At the ωB97M-V/SMD//B3LYP-D4 with no outer waters level, [Zr(C7H5O2)(OH)3(H2O)2]⁰(aq) (distorted octahedral, singlet, ligand bound by 1 carboxyl O; ligand, in any protonation state: benzoate) shows a partial charge on Zr from IAO population analysis of 1.72 e, an intrinsic atomic orbital charge on the benzoate ligand of -0.58 e, a mean q_IAO per OH ligand of -0.46 e, an IAO group charge averaged over the water ligands of 0.13 e and a q_IAO(most positive H) of 0.436 e.